DFT results

Compound; Symmetry; Case; Method; Change in volume [%]
trigonal Hf₂S₃Se₃Zr; P3m1, #156; at 0.5 GPa; HSE06+D3; -2.246
tetragonal B₂GaInN₄; I4̄2m, #121; at 4.5 GPa; r²SCAN; -1.779
trigonal La₃LuO₆; P3m1, #156; at 20 GPa; HSE06; -11.88
rhombohedral ordered Mg₀.₈Zn₀.₂O; R3̄m, #166; at 6 GPa; r²SCAN; -3.149
trigonal Hg₂MgS₆Zn₃; P3m1, #156; at 0.5 GPa; HSE06; -0.754
NaTaN2; R-3m; at 7.5 GPa; r²SCAN; -4.748
Nb5Mo3; P4/mmm; at 6 GPa; r²SCAN; -2.672
AlB3As4; R3m; at 4 GPa; r²SCAN; -3.282
ZrO2; P42/nmc; at 20 GPa; r²SCAN; -8.258
trigonal Hf₂SSe₅Zr; P3m1, #156; at 1.5 GPa; r2SCAN+rVV10; -4.110
trigonal ordered ZnSe₀.₅Te₀.₅; P3m1, #156; at 2 GPa; HSE06; -3.421
rhombohedral BGa₄P₄Sb; R3m, #160; at 3 GPa; r²SCAN; -3.343